Simulation summary

Calculations on a free-standing (112) film of 8 cation layers cut from tetragonal (P42/nmc) Hf0.5Zr0.5O2 (indexed on a 3.6 × 3.6 × 5.2 Å cell, Hf and Zr in alternate planes, with 5 H2O taken up on each face per 37 Å² cell) with r2SCAN+rVV10 (remark: the same calculation in HSE06 missed its lab check; it may have no barrier to the lower form; some molecules are loosely bound and turn easily; sensitive to the arrangement of H; only metastable; the k-mesh can miss a band edge) yield an IE from the bulk valence band edge (higher-E_vac face) of 6.44 eV and an ionisation energy I from bulk E_v at the face with lower E_vac of 5.99 eV.